DFT results

- Br6 Cs1 Li4 Rb1 in No. 12: rVV10 CBM effective mass 0.35 m_0
- ordered W0.5Mo0.5 in No. 65, +2% (001) biaxial strain: EAM (force field) V/N 16.1 Å³/atom
- Ge1 Mg2 N4 Si1 in No. 7, [100] axis strained uniaxially by +3.6%: DFT-PBEsol longest center-to-vertex distance in the N coordination polyhedron 2.151 Å, strain averaged over the two transverse directions -0.703 %
- Cu2 Pt1 in No. 164: DFT-PBE unit-cell edge length a 2.705 Å, c 6.366 Å, density ρ 13.26 g/cm^3, ⟨d_NN⟩ 2.585 Å
- Cd6 S2 Se3 Te1 in No. 3: PET-OMat-S (machine-learned potential) (remark: without LO-TO splitting) top zone-centre optical mode 252 cm⁻¹
- Ca1 Mg1 O1 S1 in No. 11, 50% unlike-species pairs, Pm ordering: BLYP V/N 16.6 Å³/atom
- YB4 (yttrium tetraboride) in No. 127: LAK density of electronic states g(E) within roughly 0.4 eV on either side of the Fermi level 0.103 states/eV per atom
- Sb1 Sc1 Se1 Te2 in No. 44: MACE-MPA-0 (machine-learned potential) V/N 29.0 Å³/atom
- In2Al3AsSb4 in Imm2: AM05 calculated direct band gap 0.261 eV
- ordered PbBr0.5I1.5 in No. 156: PBE+D3(BJ) (remark: without LO-TO splitting) top zone-centre optical mode 130 cm⁻¹
- wurtzite gallium monoarsenide, [1-100] axis strained uniaxially by -0.8%: Tersoff (force field) strain energy E_s 0.464 meV/atom, uniaxial stress (+ tensile, − compressive) -0.823 GPa
- ordered W0.8Mo0.2N in No. 187, +2% (0001) biaxial strain: DFT-PBE V/N 10.6 Å³/atom
- Mn3BN3 in P4/mmm: DFT-r2SCAN (remark: doubtful) formation energy from the elements -0.42 eV atom⁻¹
- Al1 As2 In3 P2 in No. 8, +2% (001) biaxial strain: PET-OMat-S (machine-learned potential) V/N 27.0 Å³/atom
- TiSn3S8 in R-3m: DFT (LDA) B_0 47 GPa
- delta-molybdenum mononitride in No. 186, -3% (0001) biaxial strain: DFT-r2SCAN density of electronic states g(E) within roughly 0.4 eV on either side of the Fermi level 0.414 states/eV per atom